DFT results

vanadium disilicide (VSi2) (#180), phosphorus trapped by the vanadium vacancy, P surrounded by 8 Si and 4 V, one Si atom transferred from the Si to the V sublattice by DFT-r2SCAN => shortest P-Si distance 2.36 Å, shortest P-V distance 2.47 Å, distance of P from the nearest ideal Si site (a vacated one) 0.26 Å